crystal & case & method & remark & work function with the adsorbate [eV] \\
\hline
adsorbate-free W(110) & adsorbed product of the step AlMe2(OiPr) → AlMe(OiPr)* + Me*, surface coverage 0.88 nm⁻² & r²SCAN on r²SCAN+rVV10 geometries & the product may have lower forms & 3.95 \\
adsorbate-free (111) surface of CoSi$_{2}$ with Si/Co/Si as its top three atomic layers & intact adsorbed RuO4, surface coverage 0.91 nm⁻² & r²SCAN on r²SCAN+rVV10 geometries & partly dissociated, with a bond stretched by over 18%; may be in another magnetic state; at best metastable, as a reacted form is lower; a bond of the surface opens & 5.76 \\
adsorbate-free Ir(111) & intact adsorbed SnCl4, surface coverage 0.98 nm⁻² & r²SCAN on r²SCAN+rVV10 geometries & partly dissociated, with a bond stretched by over 18%; at best metastable, as a reacted form is lower & 5.56 \\
adsorbate-free Pt(111) & adsorbed product of the step InMe3 → InMe2* + Me*, surface coverage 0.94 nm⁻² & r²SCAN on r²SCAN+rVV10 geometries & the program warned about the relaxation's electronic state; the product may have lower forms & 5.11 \\